Al(111) with no preadsorbed species, band of the antisymmetric Ru-C stretch of CH bonded to two C and Ru (mixed with the skeletal bend at CH bonded to two C and Ru; 2 modes per cell) at the reacting site after the step RuCp2 → Ru(C5H5)* + C5H5*, slab model with a cell area of 1.1 nm²
functional: rev-vdW-DF2
remark: the product may have lower forms
average interatomic distance in the bonds that stretch: 2.262 Å

gaseous SiFBr3, name: tribromofluorosilane
functional: binary-encounter-Bethe (BEB) theory on G0W0 levels//ωB97X-D3(BJ)
remark: not checked against measurements
Maxwellian electron-impact ionization rate coefficient at Te = 2 eV: 3.2e-16 m³/s
Maxwellian electron-impact ionization rate coefficient at Te = 3 eV: 3.1e-15 m³/s
Maxwellian electron-impact ionization rate coefficient at Te = 5 eV: 2.1e-14 m³/s
Maxwellian electron-impact ionization rate coefficient at Te = 10 eV: 1.1e-13 m³/s

amorphous InGaZnO4 surface model (OH coverage = 6.9 nm⁻²), band of the bend of OH bonded to Ga (the higher in wavenumber of 2 such; one mode per cell) at the reacting site after the step O-H* + O-AlMe2* → (O)2AlMe* + CH4 (earlier: AlMe3 monomer binds at O-H and loses Me as CH4), slab model with a cell area of 1.2 nm²
functional: rev-vdW-DF2
remark: not checked against measurements; one small patch, and a learned potential made the glass; the product may have lower forms
infrared intensity I⊥ (per cell, field perpendicular to the surface plane): 15 km/mol

beta-Ga2O3 [C2/m], Ca on Ga's site next to Fe on Ga's site, charge +1, spin 3/2, on the Ga site with 6 O at a mean 2.00 Å and the Ga site with 6 O at a mean 2.00 Å, about C1 symmetry, nucleus: O with 1 Fe at 1.91 Å, 2 Ga at 1.91 to 2.08 Å and 1 Ca at 2.35 Å, 1.91 Å from the atom with the most spin
functional: r2SCAN on HSE06 geometries
remark: the ground state is unsure
¹⁷O NQCC: -5.81 MHz
spin-up minus spin-down electron count in the atom's Voronoi cell: 0.048 electrons